Calculated properties

When an ordered monolayer of the phosphonic acid C11H25O3P (R-PO(OH)2 → RPO3H* + H*, R = undecyl, H* on a surface anion) on bare (0001) surface of α-Al2O3 (surface density 5.11 molecules per nm², 1 in each cell) is calculated with BEEF-vdW on rev-vdW-DF2 geometries (remark: this kind of calculation missed its lab check; such changes were mostly too negative; protons moved, so the layer isn't quite the equation's product; includes a rearrangement of the surface), the change in work function on coating (the step in the vacuum level, with no band bending) is 0.01 eV. When an ordered monolayer of the amine C4H11N (R-NH2 → RNH2*, R = butyl) on bare monoclinic HfO2(-111) (2.29 molecules per nm², 1 per cell) is calculated with rev-vdW-DF2 (remark: this kind of calculation missed its lab check; such changes were mostly too negative), the change in work function on coating (the step in the vacuum level, with no band bending) is -1.43 eV. When an ordered monolayer of the phosphonic acid C4H11O3P (R-PO(OH)2 → RPO3* + H2, R = butyl) on bare Cu(100) substrate (surface density 4.51 molecules per nm², 2 in each cell) is calculated with optB88-vdW on rev-vdW-DF2 geometries (remark: this kind of calculation missed its lab check; such changes were mostly too negative; noisy by about 0.05 eV), the change in work function on coating is 0.02 eV. When an ordered monolayer of the alcohol C12H26O (R-OH → RO* + ½ H2, R = dodecyl) on bare Ru(0001) substrate (surface density 3.97 molecules per nm², 1 in each cell) is calculated with optB88-vdW on rev-vdW-DF2 geometries (remark: this kind of calculation missed its lab check; such changes were mostly too negative; noisy by about 0.05 eV), the change in work function on coating is -2.00 eV. When an ordered monolayer of the sulfonic acid C10H5F17O3S (R-SO3H → RSO3* + ½ H2, R = 1H,1H,2H,2H-perfluorodecyl) on bare W(110) (3.54 molecules per nm², 1 per cell) is calculated with rev-vdW-DF2 (remark: this kind of calculation missed its lab check; such changes were mostly too negative), the change in work function on coating is -1.20 eV. We ran optB88-vdW on rev-vdW-DF2 geometries on an ordered monolayer of the carboxylic acid C12H24O2 (R-COOH → RCOO* + ½ H2, R = undecyl) on bare Mo(110) substrate (surface density 3.58 molecules per nm², 1 in each cell) (remark: this kind of calculation missed its lab check; such changes were mostly too negative; noisy by about 0.05 eV; a carboxylate has bent over, and binds through its carbon too) and found that its change in work function on coating is -0.83 eV. We ran BEEF-vdW on rev-vdW-DF2 geometries on an ordered monolayer of the phosphonic acid C18H39O3P (R-PO(OH)2 → RPO3H* + H*, R = octadecyl, H* on a surface anion) on bare anatase TiO2(101) (3.45 molecules per nm², 2 per cell) (remark: this kind of calculation missed its lab check; such changes were mostly too negative) and found that its change in work function on coating (the step in the vacuum level, with no band bending) is -1.24 eV. We ran rev-vdW-DF2 on an ordered monolayer of the phosphonic acid C8H19O3P (R-PO(OH)2 → RPO3H* + ½ H2, R = octyl) on bare Ta(110) substrate (surface density 3.72 molecules per nm², 2 in each cell) (remark: this kind of calculation missed its lab check; such changes were mostly too negative) and found that its change in work function on coating is -2.50 eV. We ran optB88-vdW on rev-vdW-DF2 geometries on an ordered monolayer of the carboxylic acid C3H6O2 (R-COOH → RCOO* + H*, R = ethyl, H* on a surface anion) on clean Cu2O(111) (surface density 4.84 molecules per nm², 3 in each cell) (remark: this kind of calculation missed its lab check; such changes were mostly too negative; a non-stoichiometric surface may be more stable; not every molecule is bonded to the surface; protons moved, so the layer isn't quite the equation's product; includes a rearrangement of the surface) and found that its change in work function on coating (the step in the vacuum level, with no band bending) is -1.16 eV.